First-principles data

HfGeSi2O8 (Immm) by RPBE -> CBM effective mass 0.32 m_e
zirconium nitride (No. 194), -1% (11-20) biaxial strain by PET-MAD-S 1.6 (machine-learned potential) (remark: without LO-TO splitting) -> highest-frequency Γ mode without LO–TO splitting 649 cm⁻¹
Hf1 O5 W1 (No. 31) by DFT-r2SCAN -> CBM effective mass 0.69 m_e
Cu2 Ni1 Zn1 (No. 123) by DFT-r2SCAN -> DOS within ~0.2 eV of EF 0.267 states/eV per atom, mean Fermi speed 6.904 10⁵ m/s
zirconium molybdate, two-dimensional crystal by DFT-PBEsol -> E_vac − E_VBM 8.83 eV
Al1 Bi2 O6 Sc1 (No. 146) by DFT-PBEsol (remark: doubtful) -> directional harmonic mean hole mass ⟨1/mh*⟩⁻¹ 2.417 m_e
selenium (No. 152) by PBE+D3(BJ) -> unit cell dimension a 4.060 Å, unit-cell parameter c 5.135 Å, density 5.368 g/cm^3, ⟨dNN⟩ 2.445 Å, minimum nearest-neighbour distance for Se 2.445 Å; vs measured: a = 4.36, c = 4.95 Å (298 K, crystalline), density = 4.81 g/cm³ (gray (metallic), hexagonal, 293 K)
NiAs-type nickel bismuthide (No. 194), +1% uniaxial strain parallel to [0001] by optB88-vdW -> cell volume per atom 19.9 A^3/atom
CsCu2I3 (Cmcm) by DFT-PBE -> directional harmonic mean hole mass ⟨1/mh*⟩⁻¹ 1.381 m_e
ordered GeS0.5Se0.5, two-dimensional crystal by DFT-PBEsol -> directional harmonic mean hole mass ⟨1/mh*⟩⁻¹ 0.173 m_e, mean in-plane stiffness (2D Young's modulus) 40.72 N/m
strontium hafnate (No. 74) by DFT-PBEsol -> density 7.758 g/cm^3, ⟨dNN⟩ 2.153 Å, unit cell dimension a 5.756 Å, b-axis length 8.087 Å, unit-cell parameter c 5.777 Å, ⟨d⟩ from the Hf site to its 6 NNs 2.068 Å; vs measured: SrHfO3 (perovskite): density = 7.74 g/cm³ (from unit-cell volume)
Si3Ge3N8 (Pm), -0.5% biaxial strain in the (001) plane by DFT-PBE -> calculated minimum direct band gap 3.181 eV
2H-zinc selenide by DFT-PBE -> B0 57 GPa; vs measured: ZnSe (F-43m): bulk modulus = 59 GPa (polycrystal, 298 K)
N2 V1 W1 (No. 44), +2% (010) biaxial strain by rev-vdW-DF2 -> calculated bandgap 0.00 eV
HfTiN (Pmn21), +2.4% biaxial strain in the (010) plane by DFT-PBE -> DOS within ~0.2 eV of EF 0.477 states/eV per atom
Se1 Te1 W1, two-dimensional crystal by DFT-HSE06 -> calculated bandgap 1.97 eV
C1 N2 Ti2 V1 (No. 164) by DFT-PBE (remark: doubtful) -> ρ0λ along c 11.25 10⁻¹⁶ Ω m²
C2 Ge2 Si3 Ta1 (No. 35), under 5 GPa by SevenNet-l3i5 (machine-learned potential) -> cell volume per atom 15.2 A^3/atom
CoFeNi2 (P4mm) by MACE-MPA-0 (machine-learned potential) -> elastic tensor component C44 119.8 GPa, ν_VRH 0.308, isotropic aggregate VP 5.796 km/s, transverse acoustic velocity vT in polycrystalline form 3.054 km/s, Debye temperature from elastic constants 454.2 K
ordered Zr0.25Ti0.75Si (No. 25) by MACE-MPA-0 (machine-learned potential) -> cell volume per atom 15.6 A^3/atom
Mo1 Ni1 Ru2 (No. 187) by PET-OMat-S (machine-learned potential) -> lowest zone-center optical phonon frequency (negative if imaginary) 104.4 cm⁻¹
PdIr3GeSi3 (Pm) by DFT-PBE -> cell volume per atom 15.0 A^3/atom
HfZr3WC5 (R3m), -1.5% uniaxial strain along [11-20] by PET-OMAD-S (machine-learned potential) -> E_strain 3.342 meV/atom, longitudinal stress in uniaxial tension (+) or compression (−) -5.984 GPa
Hf1 O6 Sr2 Ti1 (No. 87) by DFT-PBEsol -> density 6.551 g/cm^3, ⟨dNN⟩ 2.098 Å, unit cell dimension a 5.601 Å, unit-cell parameter c 8.042 Å, ⟨d⟩ from the Ti site to its 6 NNs 1.961 Å